Within r²SCAN-L, MgLaAgGa<sub>2</sub> (I-4m2, tetragonal) is found to have a ΔH<sub>f</sub> of -0.48 eV/atom.

Within GGA-PBEsol, CdPb<sub>4</sub>Se<sub>5</sub> (I4/mmm, tetragonal) is found to have a ΔH<sub>f</sub> of -0.51 eV/atom.